DFT results

triclinic Sc4Ti3O12 (space group No. 2) | DFT-HSE06 | magnetic moment per atom: 0.00 μB/atom
monoclinic Na2Bi2Ti3O10 (space group No. 7) | r2SCAN+rVV10 | magnetic moment per atom: 0.00 μB/atom
cubic cadmium(II) selenide (CdSe) (space group No. 225) | DFT-HSE06 | magnetic moment per atom: 0.00 μB/atom
Rb3Zr2I6Br (space group C2/c) | r2SCAN+rVV10 | magnetic moment per atom: 0.00 μB/atom
orthorhombic Na4Zn3Se5 (space group No. 62) | DFT-r2SCAN | magnetic moment per atom: 0.00 μB/atom
tetragonal Mn4GeAs (space group No. 99) | DFT-r2SCAN | magnetic moment per atom: 0.00 μB/atom
hexagonal HfZrAs2 (space group No. 187) | DFT-r2SCAN | magnetic moment per atom: 0.00 μB/atom
monoclinic Cs5AsSe4 (space group No. 4) | HSE06+D3 | magnetic moment per atom: 0.00 μB/atom
tetragonal LiIn2Al2As3Te2 (space group No. 119) | r2SCAN+rVV10 | magnetic moment per atom: 0.00 μB/atom
Pd15B2 (space group P3) | DFT-r2SCAN (remark: the magnetic order is undecided) | magnetic moment per atom: 0.11 μB/atom
tetragonal Cu3Se2 (space group No. 113) | DFT-r2SCAN (remark: the magnetic order is undecided) | magnetic moment per atom: 0.11 μB/atom
rhombohedral Al3SiTe2 (space group No. 160) | r2SCAN+rVV10 | magnetic moment per atom: 0.00 μB/atom
hexagonal Mg3AgB4 (space group No. 187) | DFT-r2SCAN | magnetic moment per atom: 0.00 μB/atom
tetragonal carbon dioxide (CO2) (space group No. 122) | DFT-r2SCAN | magnetic moment per atom: 0.00 μB/atom
Tl4ScIn3S8 (space group Cc) | r2SCAN+rVV10 | magnetic moment per atom: 0.00 μB/atom
monoclinic MgZnWO5 (space group No. 12) | DFT-r2SCAN | magnetic moment per atom: 0.00 μB/atom
Sc2Se2S (space group Fddd) | r2SCAN+rVV10 | magnetic moment per atom: 0.00 μB/atom
TaPd10Cu4 (space group Immm) | DFT-r2SCAN | magnetic moment per atom: 0.00 μB/atom
orthorhombic KAlP2 (space group No. 20) | DFT-HSE06 | magnetic moment per atom: 0.00 μB/atom
Sr16AuHf15O48 (space group P-1) | DFT-r2SCAN (remark: the magnetic order is undecided) | magnetic moment per atom: 0.01 μB/atom
tetragonal KGaSe2 (space group No. 140) | r2SCAN+rVV10 | magnetic moment per atom: 0.00 μB/atom
triclinic NaIn7V7O28(ClO4) (space group No. 1) | r2SCANh | magnetic moment per atom: 0.00 μB/atom
trigonal Ho2ScHfRe6Os2 (space group No. 156) | DFT-PBEsol (remark: 4f moments left out) | magnetic moment per atom: 0.00 μB/atom
monoclinic Ag2Mo4S9 (space group No. 4) | HSE06+D3 | magnetic moment per atom: 0.00 μB/atom